Calculated properties

In7NP6 (Cm, #8), As atom occupying a P lattice site (As_P) (site 3 of 3), 1 in 12 / PBEsol / substitution energy 0.1 eV
MgCd2Zn3S6 (P3m1, #156) / HSE06 / calculated largest E_g near the Fermi energy 2.579 eV / calculated HOMO-LUMO energy gap ΔE_HL 2.579 eV
Zr2Ni2In (1 1 0) surface (Cmmm, #65), 3.8 Å film / LDA (remark: doubtful) / electronic density of states near the Fermi level (within about 0.2 eV) 1.446 states/eV per atom
MgLa2Al (1 1 0) surface (Fm-3m, #225), 10.8 Å film / PBEsol / work function Φ 3.1 eV
CsCl-type RuSi (Pm-3m), W substituting for Si, 1 in 16 / SevenNet-l3i5 (machine-learned potential) / substitution energy 2.0 eV
Sc4SbTe4 (C2/m, #12) / SG4 / calculated VBM–CBM gap 0.0 eV
Ag3Au3Cu (Imm2, #44) / BEEF-vdW (remark: doubtful: it includes the strain energy of another functional's geometry) / ΔE_mix vs. Immm Ag6Cu and Immm Au6Cu -37.70 meV atom⁻¹
Au7Cd2Ga2 (C2/m) / SevenNet-0 (machine-learned potential) / highest phonon frequency at q = 0 for the cell used in the calculation 148.6 cm-1
CuAl2O4 (Fd-3m, #227), Na atom occupying a Cu lattice site (Na_Cu), 1 in 4 / HSE06 / total spin magnetic moment of the cell 4 μ_B / maximum spin magnetic moment on a single atom 0.892 μ_B
BaPtO3 (C2/m, #12) / MACE-MPA-0+D3(BJ) (machine-learned potential) / volume per atom 16 Å^3/atom
Au3Al2 (Pnma, #62), Ag atom occupying an Au lattice site (Ag_Au) (next to 6 Al and 4 Au), 1 in 24 / MACE-MPA-0 (machine-learned potential) / substitution energy 0.7 eV
Y2RuFe3 (P63/mmc), Zr substituting for Y, 1 in 12 / PBEsol / unit-cell edge length a 5.023 Å / length of lattice vector c 8.532 Å / doped-site bond distance d_avg, averaged over the 16 nearest neighbours 2.984 Å / ΔV/V (per-atom volumes) -0.689 %
Ge2Mg2Se3Te (Cm, #8) / r2SCAN / volume per atom 23 Å^3/atom
ordered Ge0.8Si0.2 (I41/amd, #141), neutral Ge antisite on the Si site (Ge_Si), 50-atom cell, Si-rich / HSE06 (remark: doubtful: it includes the strain energy of another functional's geometry) / defect formation enthalpy ΔH_f -0.1 eV
Sc4PtCu2Al (R-3m, #166) / PBEsol / electronic density of states near the Fermi level (within about 0.4 eV) 0.673 states/eV per atom
CdMg4ZnO6 (Cm) / r2SCAN / ΔE_mix vs. Cm CdZn5O6 and Cm CdMg5O6 -1.869 meV atom⁻¹
β-NaBH4 (P42/nmc, #137) / TPSS (remark: doubtful: it includes the strain energy of another functional's geometry) / heat of formation -0.4 eV atom⁻¹ [measured: NaBH4 (cubic, Fm-3m): formation enthalpy = -0.3166 eV/atom (298 K)]
SnZnSe2 (P63mc, #186), 2D form, 1 layer / HISS / calculated VBM–CBM gap 2.2 eV
Ta2WB2, film, in (100) orientation,, about 12 Å thick (on the ordered crystal's own axes), with Mo for the outermost Ta / PBEsol / work function Φ 4.6 eV
CoNi2Ga6 (P-3m1), (10-10) surface, 6.9 Å film / MACE-MPA-0 (machine-learned potential) / specific surface energy 1.2 J/m2
Cr2Co5Ni (I4/mmm, #139) / PBEsol (remark: doubtful) / net magnetization 0.1 μ_B/atom
AlPd11Sn4 (Amm2, #38), close pair / PBEsol (remark: doubtful) / pair interaction energy (negative = attractive) 0.741 eV
In3Ga3AlSb7 (P1, #1), neutral Al self-interstitial (Al_i), 28-atom cell, from the pure elements / r²SCAN+SOC (remark: doubtful: it includes the strain energy of another functional's geometry) / defect formation enthalpy ΔH_f 2.3 eV
SrGe2I6, neutral Ge antisite on the I site (Ge_I) (next to 1 Ge and 2 Sr) in a sheet, 27-atom cell / HSE12s (remark: doubtful) / calculated largest E_g near the Fermi energy 1.357 eV